A surface Ir atom (bonded to H and 9 Ir, and to Al of the adsorbate; 0.1 Å above the adsorbate-free surface's top heavy atom; one of 3 alike) beside reacted AlH3(NMe3) (split into C3H9AlN (on Ir) and 3 × H (on Ir)) on bare Ir(111) (coverage 0.98 per nm²) was studied in r²SCAN on r²SCAN+rVV10 geometries (remark: other products may be lower), where its ground-state partial charge on Ir from Bader analysis equals -0.36 e and its Bader charge on Ir in the core-hole state, including the charge of the hole equals -0.47 e.